DFT results

[DD-PBE0 on HSE06 geometries] wurtzite aluminum nitride in P6_3mc, Mg-Y pair (Mg(Al)–Y(Al)), charge +1, spin 1, about C1 symmetry, nucleus: Al with 4 N at 1.86 to 1.94 Å, 4.69 Å from the atom with the most spin (remark: the isotropic part lacks core polarization): ²⁷Al isotropic hyperfine coupling constant = -12.9 MHz, b(²⁷Al) = (A∥ − A_iso)/2 = 0.93 MHz
[PBEsol on HSE06 geometries] α-aluminium oxide, Si-Zr pair (Si(Al)–Zr(Al)), charge +1, spin 1/2, about C1 symmetry, nucleus: Al with 6 O at 1.83 to 2.03 Å, 3.53 Å from the atom with the most spin (remark: this charge is never the stable one; the isotropic part lacks core polarization): ²⁷Al isotropic hyperfine coupling constant = 36.8 MHz, b(²⁷Al) = (A∥ − A_iso)/2 = 1.39 MHz